## AuCuO2 (space group No. 166)
HSE06 hybrid DFT results
theoretical band gap: 0.00 eV

## Zr3TiO8 (space group P-43m)
HSE12 results
theoretical smallest direct gap: 5.740 eV

## Sm4SbSe3 (space group No. 139), -1% biaxial strain parallel to (001)
HISS results
remark: doubtful: the cells may be in different spin or electronic states, so their differences needn't come from the stated change
largest spin moment on one atom: 5.844 μB

## C22H18O2 (space group No. 2), at 2 gigapascals
HSE06+D3(BJ) results
remark: doubtful: the cell isn't fully relaxed
theoretical band gap: 3.13 eV

## PbCdSn2Se4 (space group No. 2)
DFT (PBEsol) results
energy of formation: -0.46 eV/atom

## Sr2Cu2ZrSe5 (space group C2/m), +1.5% uniaxial strain along [010]
DFT (PBEsol) results
theoretical band gap: 0.00 eV

## Co3CuAl2 (space group No. 156), at 4.5 gigapascals
r2SCAN meta-GGA results
net moment: 0.75 μB/atom

## GaB4Sb3P2 (space group No. 160)
DFT (PBEsol) results
volume: 17.2 Å³/atom

## Ca2RhO4 (space group I4/mmm)
r2SCAN meta-GGA results
density of states within about 0.2 eV of the Fermi level: 0.287 states/eV per atom
spin polarisation near the Fermi level: -88.45 %
largest spin moment on one atom: 0.652 μB

## Mg2CdHgSe4 (space group No. 121)
DFT (PBEsol) results
energy of formation: -0.80 eV/atom

## Au6InSn (space group Cmmm)
PET-MAD-S 1.6 (machine-learned potential) results
energy relative to the I4/mmm order: -0.798 meV/atom

## silver metasilicate (space group No. 19), +1.6% strain along the [010] axis, no transverse cell relaxation
r²SCANh results
theoretical smallest direct gap: 1.803 eV

## LaYGeN2O2 (space group No. 156)
HSE06 hybrid DFT results
theoretical band gap: 2.74 eV

## Fe3As (space group No. 194)
DFT (PBEsol) results
volume: 11.5 Å³/atom

## K2PdCu2Cl8 (space group C2/m)
DFT (PBEsol) results
energy of formation: -0.98 eV/atom

## Co2AlSi2 (space group No. 164)
PBEsol+DMFT results
largest lasting moment of a d shell in the paramagnet: 0.061 μB
largest instantaneous moment of a d shell: 1.284 μB
mass enhancement of the quasiparticles: 1.184

## Ca8Co (space group No. 225), uniaxial [110] strain of +0.75%
GAM results
energy relative to the unstrained cell: 0.127 meV/atom
uniaxial stress, positive in tension: 0.212 GPa

## AgCu5P (space group No. 123)
r2SCAN meta-GGA results
energy of formation: 0.03 eV/atom

## WSnO4 (space group P213)
r²SCAN+rVV10 results
hole mass (harmonic mean over directions): 4.505 m_e

## potassium trichloronickelate(II) (space group No. 221)
HSE03 results
remark: not the ground state; doubtful
theoretical band gap: 0.00 eV

## TaWTi3C5 (space group R3m)
PET-MAD-S 1.6 (machine-learned potential) results
elastic constant C44: 194.3 GPa
Poisson's ratio (Hill average): 0.226
longitudinal speed of sound in a polycrystal: 7.144 km/s
transverse speed of sound in a polycrystal: 4.252 km/s
elastic Debye temperature: 642.1 K

## TaNb2ZrS8 (space group No. 187)
GFN1-xTB (tight binding) results
remark: doubtful: it relaxed to a cell whose proportions differ from the given one's by over 8%; without LO-TO splitting
top optical phonon: 362 cm-1

## SrPbGe2O6 (space group No. 225)
MACE-MPA-0 (machine-learned potential) results
bulk modulus: 169 GPa

## Au7Ni2In2 (space group C2/m)
DFT-LDA results
theoretical band gap: 0.00 eV